initially bare Al(110), then modified (added O: 17.8 per nm²), recoil ejection of O from the surface, kick along the outward normal to the O atom, which has 2 O-Al bonds to the surface and is outermost, 0.90 nm² cell at 0 K
functional: r2SCAN molecular dynamics
remark: not checked against measurements
estimated residual outward kinetic energy of O after escape, for a recoil energy of 10.77 eV: 0.26 eV
estimated residual outward kinetic energy of O after escape, for a recoil energy of 12.95 eV: 2.89 eV

amorphous In-Zn oxide (In:Zn = 1:1), O atom (neighbours Zn at 2.01 Å (which has 4 O), Zn at 2.04 Å (4 O), In at 2.13 Å (5 O), In at 2.15 Å (5 O); 3.94 Å from the defect) at an O vacancy holding one H (charge +1; as H on metal; the missing O was bonded to 3 In; nearest metals In at 1.9 Å, In at 2.3 Å, In at 2.6 Å, Zn at 3.3 Å and Zn at 3.3 Å)
functional: HSE06 ΔSCF on r2SCAN geometries
remark: not checked against measurements; a learned potential made the glass; includes a lasting rearrangement of the glass; without the cell's charged background, about 0.2 eV higher per unit of positive charge
O 1s binding energy relative to the average for oxygen in the defect-free film: -0.21 eV

NiSi (Pnma), free-standing 1.28 nm thick (100) film, 20 atomic layers, both faces Si-terminated and cut 0.87 Å above the next Ni layer, with 5.4 N atoms/nm² adsorbed in an ordered layer on the top face, 300 K, current along [010], by projection on atomic spheres
functional: r2SCAN meta-GGA
remark: partly reconstructed from the ideal cut; magnetic here, unlike the bulk, perhaps spuriously; functionals differ widely on its moments
fraction of the ballistic conductance carried by layer 12 from the top (Si): 1.4 %
fraction of the ballistic conductance carried by layer 13 from the top (Si): 1.4 %
fraction of the ballistic conductance carried by layer 14 from the top (Ni): 6.8 %
fraction of the ballistic conductance carried by layer 15 from the top (Ni): 5.6 %
fraction of the ballistic conductance carried by layer 16 from the top (Si): 1.9 %
fraction of the ballistic conductance carried by layer 17 from the top (Si): 1.6 %

gas-phase proton-transfer reaction InCl2F + HF → InClF2 + HCl
functional: ωB97X-D3(BJ)
298 K reaction entropy at 1 bar: 3.9 J/(mol K)
ZPE correction to ΔH_rxn: -4.9 kJ/mol

monoclinic HfO2, Lu–Lu defect pair (Lu_{Hf}–Lu_{Hf}), charge -1, spin 1/2, about C1 symmetry, nucleus: Lu with 7 O at 2.16 to 2.29 Å, part of the defect, 2.23 Å from the atom with the most spin
functional: r2SCAN on HSE06 geometries
remark: this charge is never the stable one; the isotropic part lacks core polarization
isotropic hyperfine constant a_iso of lutetium-175: -24.8 MHz
anisotropic ¹⁷⁵Lu hyperfine constant b (A∥ = a + 2b): 1.87 MHz

an extra In atom in amorphous Ta3N5, charge +1, Fermi level at mid-gap, mean over cells' lowest sites
functional: r2SCAN+rVV10 on r2SCAN geometries
remark: not checked against measurements; a learned potential made the glass; charge or spin leaves the guest in some cells
solution energy with respect to elemental bulk In: -0.73 eV
solution energy (atomic In reference): -3.37 eV

Si(100)-(2×1):H (one H per dimer atom), reaction Si-H* + GaEt3 → Si-Et* + GaHEt2 (ligand's swap with surface hydrogen), computational cell spanning 1.18 nm^2
functional: r2SCAN+rVV10
remark: its k-points omit Γ, so the gap may be too wide
lowest unoccupied energy level of the product slab with respect to vacuum, without any gaseous by-product: -3.37 eV

the reaction CHC(C)NCCHN* → CHC(C)N* + CCHN* on Co/Si-terminated CoSi2(110)
functional: harmonic transition-state theory on RPBE//rev-vdW-DF2
log10 of the rate constant of the forward reaction in s⁻¹ at 200 °C: 5.4
log10 of the rate constant of the forward reaction in s⁻¹ at 300 °C: 6.8
log10 of the rate constant of the forward reaction in s⁻¹ at 400 °C: 7.8
log10 of the reverse reaction rate per site in s⁻¹ at unit coverages and 300 °C: -2.8

In-Ga-O in the amorphous phase (In:Ga at. ratio 2:1), O atom (bonded to 2 In and 1 Ga; 2.60 Å from the defect) at an O vacancy holding one H (charge -1; as H on metal; the missing O was bonded to 2 In and 2 Ga; nearest metals In at 1.9 Å, Ga at 1.9 Å, Ga at 2.1 Å, In at 2.6 Å and Ga at 3.5 Å)
functional: r2SCAN meta-GGA
remark: not checked against measurements; a learned potential made the glass; metals trap two of the electrons, and in HSE06 such forms are almost never as stable as charge +1; without the cell's charged background, about 0.2 eV higher per unit of positive charge; with the core hole its sign may differ
initial-state contribution to the O 1s binding energy shift from the average over O atoms in the defect-free film: 0.02 eV
O 1s BE shift (initial state only, same atom, defective minus pristine): 0.01 eV

reaction hfac* → CF2C(O)CHC(CF3)O* + F* on Al/Cu-terminated η2-CuAl(001) (axes b < c < a), hfac: hexafluoroacetylacetonate
functional: rev-vdW-DF2
remark: not checked against measurements
ΔE_rxn (species adsorbed separately): -1.87 eV

monoclinic ZrO2 (P21/c), La on Zr's site next to Si on Zr's site, charge 0, spin 1/2, about C1 symmetry, nucleus: La with 8 O at 2.22 to 2.94 Å, part of the defect, 4.59 Å from the atom with the most spin
functional: PBEsol on HSE06 geometries
remark: a lower, rearranged state exists; the isotropic part lacks core polarization
¹³⁹La Fermi contact hyperfine coupling: 15.1 MHz
anisotropic ¹³⁹La hyperfine coupling constant b (A∥ = a + 2b): 12.7 MHz

surface reaction Al(N(CH3)2)(Me-amd)(ads) → Al(Me-amd)(ads) + N(CH3)2(ads) on RuAl(110) (Al/Ru termination), Me-amd: N,N'-dimethylacetamidinate
functional: optB88-vdW//rev-vdW-DF2
remark: the same calculation in rev-vdW-DF2 missed its lab check
energy barrier for the surface reaction from the adsorbed initial state: 0.80 eV